Calculated properties

compound & symmetry & system & functional & remark & energy of substitution [eV] \\
\hline
Au & Fm$\bar{3}$m & rhodium on a lattice site ($\mathrm{Rh_{Au}}$), substitution level 1/27 & LDA & doubtful: it includes the strain energy of another functional's geometry & 0.38 \\
D019 Co$_3$W & - & substitutional strontium on the tungsten site ($\mathrm{Sr_{W}}$), substitution level 1/6 & LDA & doubtful: it includes the strain energy of another functional's geometry & 4.36 \\